First-principles data

Cu_4 cluster on the clean InP(110) surface, lowest-energy structure found, unreacted with the surface
functional: HSE06+D3(BJ)//r2SCAN+rVV10
remark: the same calculation in r2SCAN+rVV10 missed its lab check; an atom lies within the surface; includes a change of depth between the clusters; rests on an intact structure that is metastable against reacting with the surface
dissociation energy into adsorbed 2-atom and 2-atom clusters: 0.27 eV

Pd_4 on fully CH3-terminated Si(111) (one CH3 on each top Si atom), lowest-energy structure found, unreacted with the surface
functional: r2SCAN+rVV10
remark: this method missed its lab check; an atom lies within the surface; the lowest form lies wholly beneath the top layer; rests on an intact structure that is metastable against reacting with the surface; the flat form isn't level
dissociation energy into adsorbed 2-atom and 2-atom clusters: 1.03 eV